First-principles data

1. cubic Mn-Pt compound Mn3Pt (space group #223): DFT-PBEsol (remark: not the ground state) magnetic moment 0.40 μB per atom
2. hexagonal hafnium zirconium platinum antimonide (Hf3Zr3PtSb2) (space group #189): DFT-r2SCAN mass per unit volume 10.66 g/cm3, avg. NN distance rNN 2.854 Å, lattice parameter along the a axis 7.791 Å, unit-cell parameter c 3.697 Å, average of the 6 shortest interatomic distances from the Pt site 2.679 Å
3. rhombohedral silver hafnium tungsten oxide (Ag2HfWO6) (space group #146): SevenNet-l3i5 (machine-learned potential) mean atomic volume 14.4 A^3/atom
4. trigonal Mg2SiS4 (space group #164): SCAN+rVV10 calculated Eg^dir 2.778 eV
5. tetragonal tantalum niobium cobalt silicide (TaNbCo2Si4) (space group #115): DFT-HSE06 calculated E_gap 0.00 eV
6. orthorhombic Cd2Zn2SeTe3 (space group #42): Stillinger-Weber (force field) compression modulus 53 GPa
7. NaAlO2 (space group P63/mmc): DFT-HSE06 mass per unit volume 3.073 g/cm3, avg. NN distance rNN 1.970 Å, lattice parameter along the a axis 2.895 Å, unit-cell parameter c 12.20 Å, average of the 2 shortest interatomic distances from the Na site 2.078 Å; vs measured: NaAlO2 (β, Pna21): density 2.693 g/cm³
8. orthorhombic Ru-Pt compound Ru3Pt5 (space group #65): PET-OMat-S (machine-learned potential) (remark: without LO-TO splitting) top zone-centre optical mode 194 cm^-1
9. orthorhombic CI2Se4 (space group #33), at p = 6 GPa: r2SCAN+rVV10 mean atomic volume 24.0 A^3/atom
10. orthorhombic silver indium telluride (AgInTe2) (space group #33): DFT-HSE06 median optical transition energy 4.433 eV
11. triclinic Re-W-Cr compound ReWCr10 (space group #2), +1% biaxial strain parallel to (001): HSEsol mean atomic volume 11.8 A^3/atom
12. tetragonal UAsS (space group #139): DFT-PBEsol formation enthalpy -1.10 eV/atom